Computed values

rhombohedral Ti2Zr2HfN5 (R-3m), -2% uniaxial strain along [0001] by DFT (PBEsol) → mean transverse normal strain 0.620 %
trigonal MoW2TiS8 (P3m1), -1.5% uniaxial strain along [11-20] by PBE+D3(BJ) → mean transverse normal strain 0.281 %
trigonal ordered W0.5Mo0.5N (P3m1), +2.25% uniaxial strain along [0001] by DFT (PBEsol) → mean transverse normal strain -0.874 %
trigonal NiCo4Rh (P3m1), +2.25% uniaxial strain along [1-100] by DFT (PBEsol) → mean transverse normal strain -0.595 %
trigonal Se (P3221), +0.8% uniaxial strain along [11-20] by PBE+D3(BJ) → mean transverse normal strain -0.187 %
tetragonal ZnAgMn6N2 (P4/mmm), +3% uniaxial strain along [110] by DFT-LDA → mean transverse normal strain -0.905 %
hexagonal Ba3BPO7 (P63mc), -1.5% uniaxial strain along [0001] by r2SCAN meta-GGA → mean transverse normal strain 0.342 %
trigonal Zn2CdSe3 (P3m1), +1% uniaxial strain along [11-20] by r2SCAN meta-GGA → mean transverse normal strain -0.309 %
hexagonal MoZrN2 (P-6m2), +0.5% uniaxial strain along [1-100] by DFT (PBE) → mean transverse normal strain -0.159 %
trigonal PtSn2Se6 (P-3m1), +2.4% uniaxial strain along [11-20] by PBE+D3(BJ) → mean transverse normal strain -1.049 %
Ta2Nb4C3 (P-3m1), -1.5% uniaxial strain along [1-100] by DFT (PBE) → mean transverse normal strain 0.436 %
Cu2InGaSe4 (I-42m), +2.25% uniaxial strain along [001] by DFT (PBE) → mean transverse normal strain -0.832 %
tetragonal Cu3Pt2Co3 (P-4m2), +2.25% uniaxial strain along [001] by DFT (PBEsol) → mean transverse normal strain -0.864 %
rhombohedral ScKSTe (R3m), -1.5% uniaxial strain along [11-20] by DFT (PBE) → mean transverse normal strain 0.367 %
3R-WS2, -1.6% uniaxial strain along [11-20] by PBE+D3(BJ) → mean transverse normal strain 0.322 %
hexagonal CoMn (P-6m2), -3% uniaxial strain along [0001] by r2SCAN meta-GGA → mean transverse normal strain 0.781 %
trigonal Sn2VS6 (P-3m1), -1.5% uniaxial strain along [0001] by rev-vdW-DF2 → mean transverse normal strain 0.179 %
Ruddlesden-Popper Sr2ZrO4 (I4/mmm), -0.8% uniaxial strain along [001] by DFT (PBEsol) → mean transverse normal strain 0.196 %
rhombohedral Ti2WHf2C5 (R3m), +2.25% uniaxial strain along [1-100] by DFT (PBEsol) → mean transverse normal strain -0.464 %
tetragonal Mo2WReO12 (I4mm), +1.2% uniaxial strain along [001] by DFT (PBEsol) → mean transverse normal strain -0.226 %
MgNb2O6 (P-421m), +0.75% uniaxial strain along [110] by DFT (PBE) → mean transverse normal strain -0.117 %
Li2F (P-3m1), -1.6% uniaxial strain along [11-20] by DFT (PBEsol) → mean transverse normal strain 0.254 %
trigonal ordered Ge0.25Si0.75 (P3m1), -1.6% uniaxial strain along [0001] by DFT (PBE) → mean transverse normal strain 0.228 %
trigonal ordered Ti0.5Zr0.5S2 (P3m1), +0.75% uniaxial strain along [11-20] by PBE+D3(BJ) → mean transverse normal strain -0.146 %
wurtzite GaP (P63mc), -0.8% uniaxial strain along [0001] by DFT (PBEsol) → mean transverse normal strain 0.137 %
InGa2AlSb4 (R3m), -3% uniaxial strain along [0001] by r2SCAN meta-GGA → mean transverse normal strain 0.666 %
tetragonal MoTiBa2O6 (P4/mmm), -2.4% uniaxial strain along [110] by DFT (PBEsol) → mean transverse normal strain 0.660 %
rhombohedral AlGa3In3Sb7 (R3m), -3% uniaxial strain along [0001] by DFT (PBE) → mean transverse normal strain 0.698 %
trigonal CaLi2SiO4 (P3121), +2.4% uniaxial strain along [0001] by DFT (PBEsol) → mean transverse normal strain -0.620 %
rhombohedral Nb2Ti2ZrN5 (R3m), -3.6% uniaxial strain along [0001] by r2SCAN meta-GGA → mean transverse normal strain 1.340 %
trigonal ordered WS1.25Te0.75 (P3m1), +1% uniaxial strain along [1-100] by PBE+D3(BJ) → mean transverse normal strain -0.229 %
tetragonal SnPb3SeTe3 (P4/mmm), -0.5% uniaxial strain along [110] by DFT (PBEsol) → mean transverse normal strain 0.022 %